DFT results

the gas-phase reaction Al(CH3)3 + Si(NH2)4 → Al(NHSi(NH2)3)(CH3)2 + CH4, second reactant: a molecular model of an amino group; surface modeled: silicon nitride
functional: transition-state theory with Eckart tunneling on ωB97M-V//ωB97X-D3(BJ)
remark: not checked against measurements
log₁₀ reaction probability per collision (100 °C, high-pressure limit): -7.1
log₁₀ reaction probability per collision (200 °C, high-pressure limit): -6.8
log₁₀ reaction probability per collision (300 °C, high-pressure limit): -6.5
log₁₀ reaction probability per collision (400 °C, high-pressure limit): -6.3

bare W(110) slab, one impact of a neutral 25 eV H atom, incident perpendicular to a 0 K slab, targeted 0.1 Å from the uppermost W atom, undeflected path passing 0.10 Å from a top W atom and 1.48 Å from one 2.1 Å below the top
functional: r²SCAN molecular dynamics
remark: one trajectory, not a mean; leaves out the loss to the electrons, which may be larger
maximum H penetration depth (measured from the highest target atom, negative above it): -0.80 Å
shortest distance reached between the projectile and any tungsten atom: 0.81 Å
highest single-atom tungsten recoil energy in the target: 0.52 eV

amorphous InGaZnO4, Zn atom (bonded to 4 O; 3.80 Å from the defect) at an O vacancy holding one H (charge -1; as H on metal; the missing O was bonded to 1 Ga and 2 Zn; nearest metals Ga at 1.7 Å, Zn at 1.9 Å, Zn at 2.1 Å, Ga at 3.2 Å and Ga at 3.6 Å)
functional: r2SCAN
remark: such values missed their lab check; a learned potential made the glass; it may ionize in a larger cell; metals trap two of the electrons, and in HSE06 such forms are almost never as stable as charge +1
⁶⁷Zn NMR quadrupolar coupling parameter C_Q: -16.0 MHz
electric field gradient asymmetry parameter: 0.15

alpha-quartz silicon dioxide in P3221, No. 154, H–vacancy complex (H_i–Vac_O), charge +1, atom: Si with 1 H at 1.47 Å and 3 O at 1.62 Å, 1.5 Å from the defect
functional: HSE06 ΔSCF on r²SCAN geometries
remark: such values missed their lab check; the frozen core may make Si's shifts 10 to 20% too large
Si 2p core-electron binding energy shift (ΔCEBE) relative to the pristine lattice: -0.04 eV

β-Si3N4(0001) slab with 6.0 NH2 and 6.0 NH surface sites per nm², reaction N-H* + SiH2I2 → N-SiHI2* + H2 (first ligand exchange), periodic cell with a 1.50 nm² cross section
functional: transition-state theory on HSE06-D3(BJ)//r²SCAN+rVV10 with a ωB97M-V cluster correction
remark: r2SCAN+rVV10 missed its lab check on barriers
lg(k/s⁻¹) for passage over the barrier from the adsorbed state at 300 °C: -0.1
lg(k/s⁻¹) for passage over the barrier from the adsorbed state at 400 °C: 1.8

o-hafnium dioxide in Pca21, No. 29, Pd atom occupying a Hf lattice site (Pd_Hf), optimal growth conditions for doping, Pd at -0.08 eV and Hf at -9.15 eV on a chemical-potential scale where the pure elements are 0
functional: r²SCAN with HSE06 band edges
remark: not checked against measurements
formation energy at the VBM for charge state -4: 15.29 eV
ΔHf (EF = E_VBM + Eg/2): 1.03 eV

wurtzite GaN with Lu on 8.33% of the cation sites, (0001) film at +3% biaxial strain, one quasi-random Ga44Lu4N48 cell
functional: r²SCAN+rVV10
remark: not checked against measurements
lattice parameter a: 3.318 Å
lattice parameter c: 5.105 Å

wurtzite GaN containing 4.17 at.% boron relative to total cations, unstressed, disorder represented by a single Ga46B2N48 quasirandom cell
functional: HSE06
remark: this method missed its lab check
calculated bandgap energy (counting any defect levels): 3.34 eV

IrAl in Pm-3m, interstitial N, most stable site without zero-point energy, N next to 4 Al and 2 Ir
functional: r2SCAN
remark: the real crystal is probably full of vacancies, unlike this ideal one; rough, from a coarse k-mesh
defect relaxation volume: 10.9 Å3

amorphous phase of In-Ga-Zn-O with 5:1:6 cation stoichiometry, 6 Ga atoms, pristine, quenched model 2
functional: r2SCAN
remark: not checked against measurements; a learned potential made the glass
standard deviation of per-atom Ga 1s binding-energy shifts in the initial-state approximation: 0.16 eV
lowest initial-state Ga 1s BE shift relative to the site average: -0.17 eV
highest initial-state Ga 1s core-level shift (CLS) with respect to the atoms' mean binding energy: 0.29 eV

titanium disilicide in Fddd, No. 70, C54-type structure, setting with b < a < c, [110] tensile loading, remaining stresses relaxed to zero
functional: r2SCAN
E_strain at tensile strain ε = 17.5%: 233.2 meV per atom

titanium mononitride in Fm-3m, No. 225, F at a vacancy trap on the N sublattice
functional: PBEsol on rescaled r²SCAN geometries
remark: not checked against measurements
common logarithm of the vacancy content per matrix atom that puts half of the F in F–vacancy complexes at 100 °C: -78.3
common logarithm of the vacancy content per matrix atom that puts half of the F in F–vacancy complexes at 400 °C: -43.8
common logarithm of the vacancy content per matrix atom that puts half of the F in F–vacancy complexes at 800 °C: -27.8

Si(100)-(2×1), with one NH2 and one H on each dimer, and every NH2 on the same side of the row, band of the bend of SiH bonded to three Si (4 modes per cell) at the reacting site before the step N-H* + MoO2Cl2 → N-MoO2Cl* + HCl, 1.2 nm² cell
functional: r²SCAN+rVV10
lowest harmonic frequency in the band: 604 cm⁻¹
harmonic wave number of the uppermost mode in the band: 627 cm⁻¹

wurtzite Zn0.67Mg0.33O with Li on 8.33% of the cation sites and compensating vacancies on 4.17% of the O sites, unstressed, disorder represented by a single Zn28Mg16Li4O46 quasirandom cell
functional: r²SCAN+rVV10
average volume per cation: 23.54 Å3
c/a: 1.582
mean internal coordinate u: 0.3891

amorphous phase of In-Ga-Zn-O with 1:2:1 cation stoichiometry, Ga atom (bonded to 4 O; 2.85 Å from the defect) at interstitial H (charge -1; as H on metal; nearest metals Zn at 1.6 Å, In at 1.9 Å, Ga at 2.8 Å, In at 2.9 Å and In at 2.9 Å)
functional: r2SCAN
remark: not checked against measurements; a learned potential made the glass; usually not the lowest form at this charge; without the cell's charged background, about 0.2 eV higher per unit of positive charge; with the core hole its sign may differ
ΔEB(Ga 1s, initial state) with respect to the pristine-film Ga average: -0.11 eV
initial-state ΔBE(Ga 1s) vs. the same atom without the defect: -0.43 eV

the reaction CH3C(CH2)C(CH2)CH2* → CH2C(CH2)C(CH2)CH2* + H* on Ru/Si-terminated CsCl-type RuSi(110)
functional: RPBE//rev-vdW-DF2
barrier height from the adsorbed reactant to the transition state: 0.93 eV

Al_Rh defect 4.3 Å below the Rh(111) surface
functional: rev-vdW-DF2
remark: this method missed its lab check on pure metals
E_sub (Al replacing Rh, solid Al and Rh as references): -1.66 eV

substitutional Ru on the Ti site in amorphous Ti42Si8N50, unweighted average over sites
functional: RPBE on r²SCAN geometries
remark: not checked against measurements; a learned potential made the glass; some hops don't start from their lowest state; the electronic state varies in some hops; sites were chosen for an easy hop of the host's atom
energy barrier for hopping into an adjacent Ti vacancy: 1.06 eV

CO2 adsorbed on O-precovered Ru(0001) with 9.8 O atoms per nm², simulation cell of 1.02 nm² in the surface plane
functional: optB88-vdW//rev-vdW-DF2
remark: the same calculation in rev-vdW-DF2 missed its lab check on clean surfaces; it binds differently on the clean surface
change in adsorbate binding energy from the clean surface (positive = weakened, negative = strengthened): 0.17 eV

Mo(110)/ZrSi2(001) contact (bcc Mo, C49 ZrSi2), stacking from bottom to top, 12:3 coincidence cell, strain ≤ 1.9%, close-packed rows rotated by 17° from one crystal to the next
functional: LAK + Landauer transport
remark: the same calculation in r2SCAN missed its lab check on sharp joins of pure metals; an idealized interface; may not be converged
RA product: 3.21 fΩ m²
electron reflection coefficient R (mean), bottom Mo side incidence: 82.1 %
mean electron reflection probability, upper ZrSi2 side: 46.7 %
ballistic Landauer conductance per unit area: 0.2006 ×10¹⁵ S/m²

brookite (titania)
functional: r²SCAN+rVV10//rev-vdW-DF2
remark: not checked against measurements
ΔHf: -3.39 eV/atom
measured: formation enthalpy -941.8 kJ/mol, or -3.254 eV/atom (brookite, 298 K)

Cl adsorbed on free-standing single-layer MoSi2N4
functional: r²SCAN+rVV10
remark: such values missed their lab check
trap level Et − Ev (0/+): -0.21 eV
trap depth Ec − Et (0/+): 2.11 eV
absolute (+1/0) transition level (vacuum level = 0): -5.68 eV
trap level Et − Ev (−/0): 0.63 eV
trap depth Ec − Et (−/0): 1.27 eV
absolute (0/-1) transition level (vacuum level = 0): -4.84 eV

reaction MoCp2* → Mo(cyclo[CCHCHCHCH])(Cp)* + H* on Mo(111)
functional: harmonic transition-state theory on RPBE//rev-vdW-DF2
lg(k_fwd/s⁻¹) at 200 °C: 7.1
lg(k_fwd/s⁻¹) at 300 °C: 8.2
lg(k_fwd/s⁻¹) at 400 °C: 9.1
log10(k_rev/s⁻¹) at 300 °C, per site at unit coverages: 5.5

t-ZrO2:Mn (P42/nmc) with 6.25% Mn on the cation sublattice and 3.12% charge-compensating V_O on the O sublattice, unstressed, disorder represented by a single Zr30Mn2O62 quasirandom cell
functional: r²SCAN+rVV10
remark: not checked against measurements
calculated bandgap energy (counting any defect levels): 2.42 eV